With r2SCAN, we obtain for VFeNi₆ (space group P4/mmm, tetragonal) a resistivity–mean free path product along the worst axis of 62.9 ×10⁻¹⁶ Ω m².
Calculations on La₂InF₂ (space group I4/mmm, tetragonal) with r2SCAN yield a resistivity–mean free path product along the worst axis of 92.2 ×10⁻¹⁶ Ω m².
With r2SCAN+rVV10, we obtain for La₃Sb₂Se (space group Fddd, orthorhombic) a resistivity–mean free path product along the worst axis of 36.1 ×10⁻¹⁶ Ω m².
Calculations on Y₃Ir₇Si₄ (space group C2/m, monoclinic) with r2SCAN yield a resistivity–mean free path product along the worst axis of 52.8 ×10⁻¹⁶ Ω m².
Calculations on Y₄RuPt (space group C2/c, monoclinic) with r2SCAN yield a resistivity–mean free path product along the worst axis of 42.7 ×10⁻¹⁶ Ω m².
Calculations on FeNiB (space group Pnma) with r2SCAN yield a resistivity–mean free path product along the worst axis of 26.1 ×10⁻¹⁶ Ω m² and a degree of transport spin polarisation of 74 %.
Calculations on Mg₂RhB₆ (space group Pbam, orthorhombic) with r2SCAN yield a resistivity–mean free path product along the worst axis of 125 ×10⁻¹⁶ Ω m².
Calculations on Mg₂CoRuP₂ (space group Ibam, orthorhombic) with r2SCAN yield a resistivity–mean free path product along the worst axis of 27.3 ×10⁻¹⁶ Ω m².
Calculations on SrPd2Bi2 (space group P4/nmm) with r2SCAN+rVV10 yield a resistivity–mean free path product along the worst axis of 49.4 ×10⁻¹⁶ Ω m².
With r2SCAN, we obtain for FrRu₂O₈ (space group R3̄m, rhombohedral) a resistivity–mean free path product along the worst axis of 82.8 ×10⁻¹⁶ Ω m² and a degree of transport spin polarisation of 100 %.
Calculations on Cu₅Al (space group C2/m, monoclinic) with r2SCAN yield a resistivity–mean free path product along the worst axis of 7.96 ×10⁻¹⁶ Ω m².
Calculations on CaY₃Rh₈ (space group R3m, rhombohedral) with r2SCAN yield a resistivity–mean free path product along the worst axis of 15.6 ×10⁻¹⁶ Ω m².
Calculations on Mg₃TiPd₁₂ (space group P4/mmm, tetragonal) with r2SCAN yield a resistivity–mean free path product along the worst axis of 17.5 ×10⁻¹⁶ Ω m².
Calculations on La2NiPtC (space group P4/mmm) with r2SCAN yield a resistivity–mean free path product along the worst axis of 22.5 ×10⁻¹⁶ Ω m².
With r2SCAN, we obtain for Sr₃Zn₂Ge₃ (space group Cmcm, orthorhombic) a resistivity–mean free path product along the worst axis of 571 ×10⁻¹⁶ Ω m².
Calculations on Ba₂Zn₆In (space group P3̄m1, trigonal) with r2SCAN yield a resistivity–mean free path product along the worst axis of 19.4 ×10⁻¹⁶ Ω m².
With r2SCAN+rVV10, we obtain for ZrVTe₄ (space group P2/m, monoclinic) a resistivity–mean free path product along the worst axis of 54.3 ×10⁻¹⁶ Ω m² and a degree of transport spin polarisation of -22 %.
Calculations on Sc₄Ag₃Zn (space group P4/mmm, tetragonal) with r2SCAN yield a resistivity–mean free path product along the worst axis of 18.1 ×10⁻¹⁶ Ω m².
Calculations on TiPd₄Al (space group C2/m, monoclinic) with r2SCAN yield a resistivity–mean free path product along the worst axis of 15.9 ×10⁻¹⁶ Ω m².
With r2SCAN+rVV10, we obtain for Sr₂ZnAl (space group R3m, rhombohedral) a resistivity–mean free path product along the worst axis of 22.2 ×10⁻¹⁶ Ω m² and a degree of transport spin polarisation of -6 %.
With r2SCAN, we obtain for Li2Mg2PdCuSn2 (space group P-4m2) a resistivity–mean free path product along the worst axis of 23.8 ×10⁻¹⁶ Ω m².
With r2SCAN, we obtain for BiCu6S6 (space group Cm) a resistivity–mean free path product along the worst axis of 63.9 ×10⁻¹⁶ Ω m².
Calculations on Mn₃Fe₂RhAs₃ (space group Amm2, orthorhombic) with r2SCAN yield a resistivity–mean free path product along the worst axis of 29.1 ×10⁻¹⁶ Ω m² and a degree of transport spin polarisation of 47 %.
Calculations on Pt₂SbTe₃ (space group P3̄m1, trigonal) with r2SCAN+rVV10 yield a resistivity–mean free path product along the worst axis of 26.9 ×10⁻¹⁶ Ω m².